1. bare W(110), surface W atom (bonded to 10 W, and to O of the adsorbate; level with the adsorbate-free surface's top heavy atom; one of 2 alike) beside reacted SOCl2 (split into S (on W), O (on W) and 2 × Cl (on W)), coverage 0.88 per nm²: r2SCAN on r2SCAN+rVV10 geometries (remark: other products may be lower) Bader charge of W (ground state) 0.35 e, Bader charge of W (with the core hole, counting its charge) -0.21 e, range of the initial-state W 4f7/2 shifts over the like atoms (highest less lowest) 0.19 eV